First-principles data

* Pca2_1 ZrO₂ (100) slab in vacuum (6 cation layers), polar c axis, 1×2 cell, bare, Hf-doped with 1 Hf replacing Zr per 51 Å² cell, dopants in the second cation layer: one-shot HSE06 on r2SCAN+rVV10 orbitals and geometries (remark: the same calculation in r2SCAN+rVV10 missed its lab check; the doped film is only metastable; the doped film is only metastable with the dopants in the middle) segregation energy from the film's middle (negative if favorable) 0.011 eV per Hf